Computed values

GeSi2N4 (space group #9), (001) in-plane biaxial strain of -1.5% by mBJ => computed Eg 4.82 eV
Lu2Sc2Sn3 intermetallic (space group #187), at 6 GPa by PBEsol => computed Eg 0.00 eV
PbBi2Sb2Te7 (space group P3m1) by HSE06@PBE (remark: doubtful: the step to a band edge, which was taken from another method's bands, may not hold here) => computed Eg 0.39 eV
SnGeSi4 (space group #156), -0.75% [1-100] uniaxial strain by HSE06 (remark: doubtful: the step to a band edge, which was taken from another method's bands, may not hold here) => computed Eg 0.64 eV